Calculated properties

Calculations on the gas-phase reaction TeHPh → TeH + Ph with a collision-limit estimate on CCSD(T)//PBE0-D3(BJ) (remark: not checked against measurements; spin-orbit coupling is treated only roughly) yield an upper bound on log10(k∞/s⁻¹) at 200 °C of -12.0, an upper bound on log10(k∞/s⁻¹) at 300 °C of -6.9 and an upper bound on log10(k∞/s⁻¹) at 400 °C of -3.3. Calculations on the He–I pair (neutral atoms, isolated) (pair energy minus the sum of the isolated-atom energies, lowest state found) with scalar-relativistic LDA (remark: not checked against measurements) yield an interaction energy ΔE$_{int}$ at 0.1 Å of 7088.3 eV, an interaction energy ΔE$_{int}$ at 0.125 Å of 4903.8 eV, an interaction energy ΔE$_{int}$ at 0.15 Å of 3587.7 eV, an interaction energy ΔE$_{int}$ at 0.2 Å of 2145.6 eV, an interaction energy ΔE$_{int}$ at 0.25 Å of 1380.9 eV and an interaction energy ΔE$_{int}$ at 0.3 Å of 923.1 eV. With r2SCAN+rVV10, we obtain for adsorbed SiH$_4$ on the hydroxylated ($\bar{1}$11) surface of monoclinic HfO$_2$, with 2.3 terminal and 2.3 bridging OH groups per nm² (undissociated, 0.76 molecules/nm²) (remark: not checked against measurements) an E$_{ad}$ (negative values indicate attraction to the surface) of -0.57 eV. With RPBE + a Boltzmann size-effect model, we obtain for B19 RhMo (no grain boundaries, completely diffuse surface scattering, orientation average) (remark: not checked against measurements; its bulk resistivity comes from a calculation that missed its lab check; the lattice has imaginary phonons at 295 K in one or more functionals) a thin-film resistivity at 295 K and 5 nm thickness of 20.4 μΩ-cm, a thin-film resistivity at 295 K and 10 nm thickness of 16.8 μΩ-cm, a thin-film resistivity at 295 K and 20 nm thickness of 15.0 μΩ-cm and a thin-film resistivity at 295 K and 50 nm thickness of 13.9 μΩ-cm. With r2SCAN with semicore states, we obtain for a Ga atom (bonded to 4 O at 1.81 to 1.87 Å) in amorphous InGaZnO4 of low density (5.24 g/cm³) (defect-free, quenched sample 8) (remark: such values missed their lab check; a learned potential made the glass) a ⁷¹Ga quadrupole coupling constant (C_Q) of 17.7 MHz. With optB88-vdW//rev-vdW-DF2, we obtain for surface-bound SiCl$_2$ on PtSi (011) in the b < a < c axis setting, Si-terminated (remark: the same calculation in rev-vdW-DF2 missed its lab check on binding energies) a harmonic-oscillator adsorption free energy at 10 Pa, 200 °C of -0.78 eV, a harmonic-oscillator adsorption free energy at 10 Pa, 300 °C of -0.53 eV and a harmonic-oscillator adsorption free energy at 10 Pa, 400 °C of -0.27 eV. Calculations on trisilylamine adsorbed on fluorinated α-Al2O3(0001), with 15.3 bridging F per nm² (undissociated, 0.73 molecules/nm²) with r2SCAN+rVV10 yield a minimum nonbonded Si(ads)···F(surf) distance of 3.22 Å. Calculations on gaseous SH (name: sulfanyl radical) with ωB97X-D3(BJ) yield a Hirshfeld partial charge on sulfur of -0.07 e, a Hirshfeld partial charge on hydrogen of 0.07 e, a Hirshfeld spin on S of 0.97 and a Hirshfeld spin on H of 0.03. With r2SCAN+rVV10, we obtain for substitutional chlorine on the sulfur sublattice of a suspended 2H-MoS$_2$ monolayer at 2% compressive biaxial strain (remark: not checked against measurements) a neutral formation energy from Cl$_2$ gas and α-S of 1.06 eV. With transition-state theory on optB88-vdW//r2SCAN+rVV10, we obtain for the reaction O-H* + MoCl5 → O-MoCl4* + HCl at a full inhibitor layer of 3-hexyne (bound by hexyne + H* → C6H11*; 2.7 per nm²), less one molecule per cell, on native oxide of molybdenum, modeled as amorphous MoO$_3$ with 4.1 OH per nm² (1.46 nm² supercell, gas pressure 10 Pa) (remark: not checked against measurements; from a constrained structure, not a true saddle; one patch of a glass that a learned potential made; the constraint may raise the top; the products lie above the transition state; with estimated vibrations) an Arrhenius parameter E$_a$ for the rate constant from the adsorbed state at 400 °C of 0.50 eV, a log10 k$_{fwd}$ (k$_{fwd}$ in s⁻¹, adsorbed reactant) at 400 °C of 11.0 and a log10 of the fraction of impinging molecules that react at 400 °C of -0.8. Calculations on the elementary step CH$_3$C(CH$_3$)N* + O* → CH$_3$C(CH$_2$)N* + OH* on Mo(111) with harmonic transition-state theory on RPBE//rev-vdW-DF2 yield a log10 of the forward rate constant in s⁻¹ at 200 °C, per site at unit coverages of 8.3, a log10 of the forward rate constant in s⁻¹ at 300 °C, per site at unit coverages of 9.1, a log10 of the forward rate constant in s⁻¹ at 400 °C, per site at unit coverages of 9.7 and a log10 of the reverse rate coefficient in s⁻¹ per surface site at 300 °C, for unit coverages of the reacting species of 9.0. Calculations on substitutional Se in diamond (carbon) (ground-state configuration in each charge state) with HSE06 yield an isotropic elastic dipole in charge state +2 with the Fermi level at the VBM (positive for lattice expansion) of 32.9 eV.